free-standing (010) slab of polar orthorhombic (Pca21) ZrO2 with 6 cation layers, polar axis c, 2×1 cell, bare, doped with 2 N for O and 1 O vacancy per 54 Å² cell, dopants in the middle layers; PBEsol on r2SCAN+rVV10 geometries (remark: not checked against measurements; includes a rearrangement of a face); E_sol (NH3 in, H2O out) 2.371 eV per N; absolute change on doping in the vacuum-level difference between the two faces 0.00 eV
a free-standing (0001) film of 7 cation layers cut from wurtzite (P63mc) ZnO, 2×2 cell, with 2 × (OH⁻ added on the positive face and H⁺ added on the negative face), doped with 2 N for O and 1 O vacancy per 36 Å² cell, dopants in the outermost cation layer at the polarization's negative face; LDA on r2SCAN+rVV10 geometries (remark: not checked against measurements); E_sol (NH3 in, H2O out) 1.677 eV per N
free-standing (101) slab of tetragonal (P42/nmc) Hf0.5Zr0.5O2 with 6 cation layers, indexed on a 3.6 × 3.6 × 5.2 Å cell, Hf and Zr in alternate planes, bare, doped with 1 N for O and 1 F for O per 45 Å² cell, dopants in the middle layers; one-shot HSE06 on r2SCAN+rVV10 orbitals and geometries (remark: not checked against measurements; the doped film is only metastable); solution energy of N taking up HF and NH3 and giving off H2O 1.794 eV per N
a free-standing (101) film of 6 cation layers cut from anatase (I41/amd) TiO2, 2×1 cell, bare, doped with 2 N for O and 1 O vacancy per 39 Å² cell, dopants in the second cation layer; LDA on r2SCAN+rVV10 geometries (remark: not checked against measurements); E_sol (NH3 in, H2O out) 2.631 eV per N; E_vac offset change vs. undoped film (dopant-side face − far face) -0.07 eV
free-standing (111) slab of polar orthorhombic (Pca21) HfO2 with 6 cation layers, polar axis c, with 1 × (OH⁻ added on the positive face and H⁺ added on the negative face), doped with 2 N for O and 1 O vacancy per 45 Å² cell, dopants in the middle layers; r2SCAN on r2SCAN+rVV10 geometries (remark: not checked against measurements; the doped film is only metastable); E_sol (NH3 in, H2O out) 3.285 eV per N
7-cation-layer α-Al2O3(0001) slab (corundum, R-3c) in vacuum, indexed on a 4.8 × 4.8 × 13.0 Å cell, 2×2 cell, bare, doped with 2 N for O and 1 O vacancy per 78 Å² cell, dopants in the middle layers; LDA on r2SCAN+rVV10 geometries (remark: not checked against measurements); E_sol (NH3 in, H2O out) 4.682 eV per N; absolute change on doping in the vacuum-level difference between the two faces 0.01 eV